According to ωB97M-V//ωB97X-D3(BJ), gaseous IrH(PF3)⁺ (cation of: hydrido(trifluorophosphine)iridium) has a ground-state spin multiplicity of 2. At the ωB97M-V//ωB97X-D3(BJ) level, gaseous CoCp(NH3)⁺ (cation of: ammine(cyclopentadienyl)cobalt) shows a ground-state spin multiplicity of 4. At the ωB97M-V//ωB97X-D3(BJ) level, gaseous WBr3⁺ (cation of: tungsten tribromide) (remark: a ground state's spin is unsure) shows a ground-state spin multiplicity of 3. According to ωB97M-V//ωB97X-D3(BJ), gaseous GeFBr (name: bromofluorogermylene) has a ground-state spin multiplicity of 1. At the ωB97M-V//PBE0-D3(BJ) level, gaseous WCl5(NCMe) (NCMe: acetonitrile) shows a ground-state spin multiplicity of 2. According to ωB97M-V//ωB97X-D3(BJ), gaseous Mn(iPr-amd)⁺ (cation of: (N,N'-diisopropylacetamidinato)manganese) has a ground-state spin multiplicity of 6. According to ωB97M-V//PBE0-D3(BJ), gaseous [VI4]2 (remark: a ground state's spin is unsure) has a ground-state spin multiplicity of 3. At the ωB97M-V//ωB97X-D3(BJ) level, gaseous SnMe(OH) (name: hydroxo(methyl)tin) shows a ground-state spin multiplicity of 1. At the ωB97M-V//ωB97X-D3(BJ) level, gaseous AlCl(AsH3) (name: (arsine)chloroaluminium) shows a ground-state spin multiplicity of 1. At the ωB97M-V//ωB97X-D3(BJ) level, gaseous IrO2H (name: hydridodioxoiridium) shows a ground-state spin multiplicity of 1. At the ωB97M-V//ωB97X-D3(BJ) level, gaseous AlH(OH)⁻ (anion of: hydrido(hydroxo)aluminium) shows a ground-state spin multiplicity of 1. According to ωB97M-V//ωB97X-D3(BJ), gaseous WSF2 (name: difluorosulfidotungsten) has a ground-state spin multiplicity of 1. According to ωB97M-V//ωB97X-D3(BJ), gaseous V(OMe)2 (name: dimethoxovanadium) has a ground-state spin multiplicity of 4. According to ωB97M-V//ωB97X-D3(BJ), gaseous Ir(SiH3)(CO)4 (name: tetracarbonyl(silyl)iridium) has a ground-state spin multiplicity of 1. At the ωB97M-V//PBE0-D3(BJ) level, gaseous MnCp(CO)2(PEt3) shows a ground-state spin multiplicity of 1. According to ωB97M-V//ωB97X-D3(BJ), gaseous Ni(NH2)⁻ (anion of: amidonickel) (remark: a ground state's spin is unsure) has a ground-state spin multiplicity of 3. At the ωB97M-V//PBE0-D3(BJ) level, gaseous SiEt3 shows a ground-state spin multiplicity of 2. At the ωB97M-V//ωB97X-D3(BJ) level, gaseous YO⁺ (cation of: yttrium monoxide) shows a ground-state spin multiplicity of 1. According to ωB97M-V//PBE0-D3(BJ), gaseous Mn(tfac)2 (tfac: trifluoroacetylacetonato) has a ground-state spin multiplicity of 6. According to ωB97M-V//ωB97X-D3(BJ), gaseous WClBr4⁺ (cation of: tetrabromochlorotungsten) has a ground-state spin multiplicity of 1. At the ωB97M-V//ωB97X-D3(BJ) level, gaseous RuCpH⁻ (anion of: (cyclopentadienyl)hydridoruthenium) (remark: a ground state's spin is unsure) shows a ground-state spin multiplicity of 2. At the ωB97M-V//ωB97X-D3(BJ) level, gaseous Fe(CO)3(N2)⁻ (anion of: tricarbonyl(dinitrogen)iron) shows a ground-state spin multiplicity of 2. At the ωB97M-V//ωB97X-D3(BJ) level, gaseous MoCl3(OtBu)⁺ (cation of: (tert-butoxo)trichloromolybdenum) shows a ground-state spin multiplicity of 2. At the ωB97M-V//ωB97X-D3(BJ) level, gaseous AlH(PH3) (name: hydrido(phosphine)aluminium) shows a ground-state spin multiplicity of 1. According to ωB97M-V//ωB97X-D3(BJ), gaseous TaMe2⁻ (anion of: dimethyltantalum) (remark: a ground state's spin is unsure) has a ground-state spin multiplicity of 3. At the ωB97M-V//ωB97X-D3(BJ) level, gaseous MoCl3(NMe2)⁻ (anion of: trichloro(dimethylamido)molybdenum) shows a ground-state spin multiplicity of 4. According to ωB97M-V//ωB97X-D3(BJ), gaseous Mo(CH3NCH2)(N(CH3)2)3 has a ground-state spin multiplicity of 2. At the ωB97M-V//ωB97X-D3(BJ) level, gaseous AlFCl⁻ (anion of: chlorofluoroaluminium) shows a ground-state spin multiplicity of 1. According to ωB97M-V//ωB97X-D3(BJ), gaseous Cu(PH3)⁻ (in loosely held pieces, anion of: (phosphine)copper) has a ground-state spin multiplicity of 1. According to ωB97M-V//ωB97X-D3(BJ), gaseous IrCp(CO) has a ground-state spin multiplicity of 3. According to ωB97M-V//PBE0-D3(BJ), gaseous W(C6H6)2 has a ground-state spin multiplicity of 1. At the ωB97M-V//ωB97X-D3(BJ) level, gaseous Ni(O2CH)⁻ (anion of: (formato)nickel) (remark: a ground state's spin is unsure) shows a ground-state spin multiplicity of 3.